amorphous gallium zinc oxide with an atomic Ga:Zn ratio of 1:1, O atom (bonded to 2 Ga and 1 Zn at 1.83 to 1.98 Å) (the lower in coupling of 2 such), defect-free, quenched sample 6 / r²SCAN with semicore states (remark: such values missed their lab check; a learned potential made the glass) / quadrupole coupling C_Q of ¹⁷O 4.83 MHz
amorphous HfO$_2$ with 6.7 F atoms/nm², surface F atom (bonded to Hf; accepting an H bond from O; 1.6 Å below the adsorbate-free surface's top heavy atom) beside intact adsorbed MeOH, coverage 0.84 per nm² / r²SCAN on r²SCAN+rVV10 geometries (remark: one small patch, and a learned potential made the glass; the surface is metastable, as it has a lower form; a bond of the surface opens) / Bader charge of F (ground state) -0.75 e / Bader charge of F (with the core hole, counting its charge) 0.01 e
amorphous indium gallium oxide with an atomic In:Ga ratio of 2:1, Ga atom (bonded to 4 O; 3.93 Å from the defect) at an O vacancy holding two H (charge +2; as one H on metal and a hydroxyl; the missing O was bonded to 1 In and 2 Ga; nearest metals Ga at 1.8 Å, Ga at 2.0 Å, In at 2.6 Å, In at 3.3 Å and In at 3.3 Å) / DFT (r2SCAN) (remark: such values missed their lab check; a learned potential made the glass; includes a lasting rearrangement of the glass) / quadrupole coupling C_Q of ⁷¹Ga 27.6 MHz / field-gradient asymmetry η 0.60
AlSb (F$\bar{4}$3m, cubic), interstitial hydrogen at the 30° Shockley partial with an antimony core, Burgers vector 1/6⟨112⟩, line along ⟨110⟩, glide plane (111), core structure: glide set, with its core atoms paired along the line, one defect per 17.5 Å of line / HSE06 on r²SCAN geometries (remark: the same calculation in r2SCAN missed its lab check in Si; the core shifts or is rebuilt, so it depends on the defects' spacing; includes the potential of a charged line, which depends on the cell) / binding energy to the dislocation (positive if they attract, charge -1) 0.89 eV / binding energy to the dislocation (positive if they attract, charge +1) 0.05 eV
an extra Ni atom in amorphous GeO2, mean over cells' lowest sites / HSE06 on r²SCAN geometries (remark: not checked against measurements; a learned potential made the glass) / transition level above valence band (+2/0) 3.22 eV
clean amorphous Al$_2$O$_3$, C atom (bonded to 3 H and Al; one of 2 alike) of intact adsorbed AlMe3, coverage 0.90 per nm² / HSE06 ΔSCF on r²SCAN+rVV10 geometries (remark: not checked against measurements; one small patch, and a learned potential made the glass; at best metastable, as a reacted form is lower) / core-level C 1s binding-energy shift (relative to C bonded to 3 H and Al in gaseous AlMe3) -0.47 eV
bare β-Si3N4(0001), N atom (in C8H19N2Si; bonded to C and Si, and to Si of the surface; N-C 1.53 Å, N-Si 1.84 Å, N-surface Si 1.77 Å) of reacted SiH2(NHtBu)2 (split into C8H19N2Si (on N and Si), H (on Si) and 2 × H (on N)), coverage 0.67 per nm² / r²SCAN ΔSCF on r²SCAN+rVV10 geometries (remark: not checked against measurements; the surface is metastable, as it has a lower form; other products may be lower) / core-level N 1s binding-energy shift (relative to N bonded to H, C and Si in gaseous SiH2(NHtBu)2) -0.26 eV / initial-state part of the N 1s shift (relative to N bonded to H, C and Si in gaseous SiH2(NHtBu)2) 1.59 eV / final-state (screening) part of the N 1s shift (relative to N bonded to H, C and Si in gaseous SiH2(NHtBu)2) -1.85 eV
Nb on Ta's site in amorphous Ta40W35Si25, mean over sites / RPBE on r²SCAN geometries (remark: not checked against measurements; a learned potential made the glass; only 2 sites gave a value) / substitution energy (against bulk Nb and bulk Ta) -0.06 eV